DFT results

Compound	Case	Theory	Remark	Result
a regular Ga-O bond near the interface of Al2O3 on GaN(0001)	0.1 Å into the amorphous Al2O3 from interface 1, the Ga face, (0001), of GaN against Al2O3, total charge 0, reaction: among the atoms of Ga-O + HF, a step that breaks Ga-O, Al-F, O-H and Al-F and forms Ga-F, O-H, O-Al and O-Al	r²SCAN + harmonic transition-state theory	one path at one site in one model; a more direct path may be much lower; only H's modes are counted; no tunnelling; not checked against measurements	k_f,H/k_f,D at 125 °C 1.9; k_f,H/k_f,D at 400 °C 1.6; H/D KIE for the reverse step at 125 °C 1.8; H/D KIE for the reverse step at 400 °C 1.5
an N vacancy with added H near the interface of h-BN on monolayer WSe2	1.9 Å into the h-BN from interface 1	HISS	one site in one model; one charge is only metastable; includes a wider rearrangement of the stack; its depth differs with its charge; the same calculation in HSE06 missed its lab check	E(+2/0) − E_v, 1L-WSe2 -0.12 eV; E(+1/0) − E_v, 1L-WSe2 -0.48 eV
amorphous In-Ga oxide (In:Ga = 1:1)	O atom (bonded to 2 In and 1 Ga; 2.77 Å from the defect) at an O vacancy with one H 2.1 Å away (charge -1; as H on metal; the missing O was bonded to 1 In and 2 Ga; the metals nearest to the vacant site are Ga at 1.4 Å, In at 1.7 Å, Ga at 2.5 Å, Ga at 3.4 Å and Ga at 3.4 Å)	r2SCAN meta-GGA	not checked against measurements; a learned potential made the glass; the structure isn't a minimum in HSE06; metals trap two of the electrons, and in HSE06 such forms are almost never as stable as charge +1; without the cell's charged background, about 0.2 eV higher per unit of positive charge; with the core hole its sign may differ	initial-state oxygen 1s core-electron binding energy minus its mean value in the film without defects 0.11 eV; initial-state ΔBE(O 1s) vs. the same atom without the defect -0.42 eV
In-Ga-Zn oxide (amorphous, 2:3:1 metal atomic ratio)	O atom (of a hydroxyl; neighbours Ga at 1.87 Å (which has 4 O), In at 2.19 Å (6 O); H at 0.989 Å; 0.99 Å from the defect) at interstitial H (charge -1; as a hydroxyl; nearest metals Ga at 2.5 Å, In at 2.7 Å, In at 2.8 Å, In at 3.0 Å and Ga at 3.0 Å)	HSE06 on r²SCAN geometries	such values missed their lab check; a learned potential made the glass; it may ionize in a larger cell; metals trap two of the electrons, and in HSE06 such forms are almost never as stable as charge +1	¹⁷O C_Q -5.36 MHz; EFG asymmetry parameter η 0.89